[PET-OMat-S (machine-learned potential)] trigonal ordered CdS0.5Se0.5 (space group No. 156) (remark: without LO-TO splitting): ω_max(Γ) = 247 cm^-1
[LDA] trigonal ordered AlP0.5As0.5 (space group No. 156), uniaxial strain ∥ [11-20]: +1.5%, transverse dimensions constant (remark: without LO-TO splitting): ω_max(Γ) = 458 cm^-1